According to DFT-HSE06, Ge₂VO₆ (C2/c, no. 15) has a calculated smallest valence-to-conduction band separation at the same k-point of 2.89 eV.
At the DFT-HSE06 level, BaAl₂TiO₆ (C2/c, no. 15) shows a calculated smallest valence-to-conduction band separation at the same k-point of 5.83 eV and a calculated E_gap with SO coupling of 5.83 eV.